DFT results

Crystal & Symmetry & System & Theory & Remark & Result \\
\hline
CH$_6$F$_6$N$_3$As & R-3m, rhombohedral & external pressure of 4.5 GPa & r2SCAN+D3(BJ) & - & frequency of the lowest Γ-point optical mode (negative values denote imaginary frequencies) 86.20 1/cm \\
Fe3 Ni3 Pt2 & P-4m2, tetragonal & - & r2SCAN & - & theoretical VBM–CBM gap 0.00 eV \\
Mn1 O1 Sr3 & Pm-3m, cubic & - & PET-OMat-S (machine-learned potential) & - & frequency of the lowest Γ-point optical mode (negative values denote imaginary frequencies) 89.19 1/cm \\
Br4 Cd2 I4 Pb1 Sn1 & P-1, triclinic & +2.25% biaxial strain parallel to (100) & r2SCAN+rVV10 & - & mean atomic volume 36.6 Å³/atom \\
C1 N1 V1 Zr1 & R3m, rhombohedral & under uniaxial strain of -1% in the [0001] direction & PBEsol & - & mean atomic volume 10.3 Å³/atom \\
B2 Ba1 O7 Sc2 & Cmcm, orthorhombic & - & HSE06 & - & theoretical minimum direct band gap 6.644 eV \\
CaN6 & Fddd & - & HSE06 & doubtful & hole effective mass (harmonic mean over directions) 3.747 m0 \\
Al2 Hf1 N4 Zn1 & I-42m, tetragonal & - & optPBE-vdW & - & bulk elastic modulus 167 GPa \\